First-principles data

As substituting for Si at the (111) twin boundary in MnP-type NiSi, substituting for Si 1.1 Å from the boundary plane, one solute atom per 1.14 nm² by r²SCAN (remark: not checked against measurements) → impurity segregation energy with respect to a substitutional lattice site in bulk NiSi (negative if bound) -0.29 eV